Calculated properties

Formula	Symmetry	Method	Result
CsB4O6	R-3c, no. 167	DFT (r2SCAN)	average volume per atom 13.1 A^3/atom
CrTiMoO8	P21/m, no. 11	r²SCAN+rVV10	calculated E_g 2.12 eV
Mn2GaB2	R-3m, no. 166	BEEF-vdW	calculated E_g 0.00 eV
LiCuCdSiSe4	I-4, no. 82	r²SCAN+rVV10	shear modulus of elasticity 21 GPa; Young modulus 56 GPa